Simulation summary

[PBEsol ΔSCF on r²SCAN+rVV10 geometries] Ge(100)-(2×1):Cl with Cl–Ge–Ge–Cl dimers, surface Ge atom (bonded to Cl and 3 Ge; 2.0 Å below the surface's top heavy atom; one of 8 alike) (remark: a 3p hole stands in for the 3d one): core-level Ge 3d5/2 binding energy (from the vacuum level, calibrated to one measured line) = 35.68 eV, core-level Ge 3d5/2 binding-energy shift (relative to the substrate's own line) = 0.48 eV